unfunctionalized ZrN(100), ordered monolayer of the carboxylic acid C11H5F17O2 (R-COOH → RCOO* + ½ H2, R = 1H,1H,2H,2H-perfluorodecyl), 3.82 molecules/nm², 2 per cell by rev-vdW-DF2 => number of gauche defects in the chains 2 per cell, average number of bonds between adsorbate and surface, Nb 2 per molecule, mean O_ads–Zr_surf bond length 2.22 Å
bare GaN(10-10), ordered monolayer of the carboxylic acid C13H23F3O2 (R-COOH → RCOO* + H*, R = 12,12,12-trifluorododecyl, H* on a surface anion), 3.04 molecules per nm², 1 per cell by rev-vdW-DF2 => number of gauche defects in the chains 0 per cell, average number of bonds between adsorbate and surface, Nb 2 per molecule, mean O_ads–Ga_surf bond length 1.98 Å
unfunctionalized AlN(10-10), ordered monolayer of the phosphonic acid C6H6F9O3P (R-PO(OH)2 → RPO3H* + H*, R = 1H,1H,2H,2H-perfluorohexyl, H* on a surface anion), 2.59 molecules/nm², 2 per cell by rev-vdW-DF2 (remark: protons moved, so the layer isn't quite the equation's product) => number of gauche defects in the chains 1 per cell, average number of bonds between adsorbate and surface, Nb 2 per molecule, mean O_ads–Al_surf bond length 1.76 Å
unfunctionalized RuAl(110), ordered monolayer of the phosphonic acid C11H26NO3P (R-PO(OH)2 → RPO3H* + ½ H2, R = 11-aminoundecyl), 3.99 molecules/nm², 1 per cell by rev-vdW-DF2 (remark: r2SCAN+rVV10's magnetism here may be an artefact) => number of gauche defects in the chains 0 per cell, average number of bonds between adsorbate and surface, Nb 2 per molecule, bond length between the molecule's anchoring O atom and the substrate Al 1.91 Å, bond length between the molecule's anchoring O atom and the substrate Ru 2.18 Å